Calculated properties

Q: What does r2SCAN give for diffusion of the Si vacancy along the (011) twin boundary in MnP-type NiSi (remark: not checked against measurements)?
A: The segregation energy from the same defect in bulk NiSi (negative if bound) is -0.26 eV.

Task: estimate the rev-vdW-DF2 result for diffusion of the Ni self-interstitial along the coincidence interface of Pnma NiSi(010) with two sheets of graphene (matched at 4:21 surface cells, rotated by 12.6°, graphene strained by 2.4% and 1%) (remark: the same calculation in r2SCAN missed its lab check; an idealized interface).
Answer: segregation energy from the same defect in bulk NiSi (negative if bound) -1.13 eV